{"compound": "tetragonal ordered Hf₀.₅Zr₀.₅O₂", "space_group": "P4̄m2", "method": "GGA-PBE", "a-axis lattice constant [Å]": 3.605, "unit cell dimension c [Å]": 5.255}
{"compound": "monoclinic SnGeSi", "space_group": "Cm", "system": "(010) slab, 6.3 Å film, hydrogen-capped", "method": "GGA-PBEsol", "computed E_g [eV]": 1.4}
{"compound": "monoclinic MgV₂O₆", "space_group": "C2/m", "system": "neutral point defect v_O (2-fold site), 27-atom cell", "method": "r²SCAN", "cell spin magnetic moment [Bohr magnetons]": 2, "maximum site-projected spin moment [Bohr magnetons]": 1.610}
{"compound": "orthorhombic SnSi₂CGe₂", "space_group": "Imm2", "method": "LDA", "atomic volume [Å³ per atom]": 19}
{"compound": "hexagonal LiBC", "space_group": "P6₃/mmc", "system": "neutral point defect B_C, 54-atom cell, from the pure elements", "method": "MACE-MPA-0 (machine-learned potential)", "energy of formation [eV]": 1.5}
{"compound": "B1 ZnO", "system": "neutral point defect V_Zn, 32-atom cell", "method": "GGA-PBEsol", "remark": "doubtful: the moment doesn't fit the electron count, so bands are partly filled on this k-mesh", "cell spin magnetic moment [Bohr magnetons]": 0.949, "maximum site-projected spin moment [Bohr magnetons]": 0.050}
{"compound": "monoclinic GaAl₂As₂P", "space_group": "Cm", "system": "(010) slab, 10.0 Å film", "method": "AM05", "remark": "doubtful: it includes the strain energy of another functional's geometry", "E_surf [J/m^2]": 0.7}
{"compound": "L10 NiCu", "space_group": "P4/mmm", "system": "(110) surface, 10.5 Å film", "method": "GGA-PBEsol", "E_surf [J/m^2]": 2.3}
{"compound": "monoclinic Pd₄Ni₂Sn₂Ge", "space_group": "Pm", "method": "MACE-MPA-0 (machine-learned potential)", "Hill shear modulus [GPa]": 27.44, "VRH Young's modulus [GPa]": 76.93, "highest zone-center phonon frequency of the computed cell [cm-1]": 270.2, "polycrystalline Poisson's ratio ν (Hill average)": 0.402, "aggregate compressional wave velocity V_P [km s⁻¹]": 4.115, "transverse elastic wave velocity in the polycrystal [km s⁻¹]": 1.667}
{"compound": "tetragonal ZrTi₂Ga₄", "space_group": "I4/mmm", "system": "neutral point defect V_Ga, 28-atom cell", "method": "GGA-PBEsol", "DOS within ~0.4 eV of E_F [states/eV per atom]": 0.752}
{"compound": "alpha-PtO2", "space_group": "P-3m1", "method": "GLLB-SC", "computed min. direct gap [eV]": 2.969}
{"compound": "C15 Mg₂Pr", "system": "point defect Ca_Pr, 12.5% Ca", "method": "GGA-PBE", "DOS within ~0.4 eV of E_F [states/eV per atom]": 2.175, "spin polarisation in the vicinity of the Fermi level [%]": 60.78, "cell spin magnetic moment [Bohr magnetons]": 17.68, "maximum site-projected spin moment [Bohr magnetons]": 2.401}
{"compound": "hexagonal ordered Ge₁.₅Si₁.₅N₄", "space_group": "P6̄", "system": "neutral point defect V_Si, 28-atom cell", "method": "GGA-PBE", "remark": "doubtful: the moment doesn't fit the electron count, so bands are partly filled on this k-mesh", "cell spin magnetic moment [Bohr magnetons]": 3.577, "maximum site-projected spin moment [Bohr magnetons]": 0.636}
{"compound": "WMo", "space_group": "Cmmm", "system": "(010) surface, 13.5 Å film", "method": "GGA-PBE", "workfunction [eV]": 4.6}
{"compound": "WNbO4", "space_group": "P-6m2", "system": "Sb substituting for Nb, 1 in 4", "method": "LDA", "DOS within ~0.4 eV of E_F [states/eV per atom]": 0.266}
{"compound": "Ba3SrF4Cl4", "space_group": "I4mm", "method": "GGA-PBE", "static dielectric constant ε_0": 11}
{"compound": "orthorhombic IrSi", "system": "(001) slab, 6.3 Å film", "method": "PET-OMat-S (machine-learned potential)", "E_surf [J/m^2]": 1.9}
{"compound": "SnGe2", "space_group": "C2/m", "method": "GGA-PBE", "atomic volume [Å³ per atom]": 28}
{"compound": "rhombohedral YSc₂AlN₄", "space_group": "R3m", "system": "(112̄0) slab, 6.4 Å film", "method": "GGA-PBE", "conduction band minimum below the vacuum level [eV]": 2.2}
{"compound": "orthorhombic Ti₃WAl₈", "space_group": "Amm2", "system": "point defect Mn_Ti (site 2 of 3), 1 in 9", "method": "GGA-PBE", "remark": "doubtful: it includes the strain energy of another functional's geometry", "substitution energy [eV]": 1.1}
{"compound": "tetragonal In₂AlSbAs₂", "space_group": "I4̄m2", "system": "neutral point defect V_Al, under -3% of biaxial strain in the (001) plane (on the ordered crystal's own axes), 30-atom cell", "method": "GGA-PBEsol", "remark": "doubtful", "cell spin magnetic moment [Bohr magnetons]": 0.005, "maximum site-projected spin moment [Bohr magnetons]": 0.001}
{"compound": "PtPdSe₂Te₂", "system": "2D slab", "method": "GGA-PBE", "effective mass of electrons [m₀]": 0.76}
{"compound": "tetragonal Sr₄HfZrSn₂O₁₂", "space_group": "I4/m", "method": "MACE-MPA-0+D3(BJ) (machine-learned potential)", "atomic volume [Å³ per atom]": 14}
{"compound": "cubic SrMg", "space_group": "Pm3̄m", "system": "(110) slab, 8.9 Å film", "method": "GGA-PBE", "avg. NN distance r_NN [Å]": 3.559, "geometric slab thickness excluding atomic radii [Å]": 5.928, "closest atom–atom distance [Å]": 3.492}
{"compound": "SnSi₃H", "system": "2D slab, with Cl for the outermost H", "method": "vdW-DF-cx", "VBM depth below vacuum [eV]": 5.9}
{"compound": "rock-salt InSe", "method": "PET-MAD-S 1.6 (machine-learned potential)", "aggregate compressional wave velocity V_P [km s⁻¹]": 3.567, "transverse elastic wave velocity in the polycrystal [km s⁻¹]": 1.853, "Θ_D (elastic) [K]": 210.4, "lab value": "InSe (hexagonal): Debye temperature = 190 K"}
{"compound": "orthorhombic TiIrO₄", "space_group": "Cmmm", "system": "(010) slab, 6.5 Å film", "method": "PET-OMAD-S (machine-learned potential)", "E_surf [J/m^2]": 0.9}
{"compound": "MoTeSe", "space_group": "C2/m", "method": "rev-vdW-DF2", "ΔE_f [eV per atom]": -0.5}
{"compound": "monoclinic ordered Sc₀.₆In₀.₄N", "space_group": "C2/m", "system": "(100) slab, 4.7 Å film", "method": "GGA-PBEsol", "E_surf [J/m^2]": 3.0}
{"compound": "BiSb₃Se₆", "system": "point defect Sn_Sb (site 1 of 3) in a sheet, 1 in 6", "method": "LDA", "remark": "doubtful: the moment doesn't fit the electron count, so bands are partly filled on this k-mesh", "cell spin magnetic moment [Bohr magnetons]": 0.532, "maximum site-projected spin moment [Bohr magnetons]": 0.090}
{"compound": "orthorhombic BaSi", "space_group": "Cmcm", "method": "PBE+D3(BJ)", "DOS within ~0.2 eV of E_F [states/eV per atom]": 0.318}
{"compound": "trigonal ordered Cd₀.₅Zn₀.₅S", "space_group": "P3m1", "system": "(112̄0) slab, 4.0 Å film", "method": "HSE06@PBE", "computed E_g [eV]": 3.7}